DFT results

LAK on r2SCAN geometries gives an O atom (bonded to 4 In; 2.75 Å from the defect) at interstitial H (charge -1; as H on metal; nearest metals In at 1.8 Å, Zn at 1.9 Å, In at 2.5 Å, In at 2.8 Å and Zn at 2.8 Å) in amorphous In-Zn-O with In:Zn = 1:1 (remark: such values missed their lab check; a learned potential made the glass; usually not the lowest form at this charge) an oxygen-17 quadrupolar coupling C_Q of -2.09 MHz.
binary-encounter-Bethe (BEB) theory on Hartree-Fock orbitals with an ωB97M-V threshold gives gaseous Ir(CO)2 (name: dicarbonyliridium) (remark: not checked against measurements; Hartree-Fock's electronic state may differ from DFT's) an ionization rate constant K_iz for Maxwellian electrons at T_e = 2 eV of 4.4e-16 m³/s, an ionization rate constant K_iz for Maxwellian electrons at T_e = 3 eV of 2.9e-15 m³/s, an ionization rate constant K_iz for Maxwellian electrons at T_e = 5 eV of 1.6e-14 m³/s and an ionization rate constant K_iz for Maxwellian electrons at T_e = 10 eV of 7.8e-14 m³/s.